Calculated properties

splitting of surface-bound IrO into adsorbed iridium and oxygen atoms on Ir(211)
functional: RPBE//rev-vdW-DF2
remark: this method puts whole depositions too far uphill
energy change of the surface reaction, each species adsorbed on its own: 0.26 eV